V5Re5O24 (space group C2) by DFT-HSE06 → formation energy -1.94 eV/atom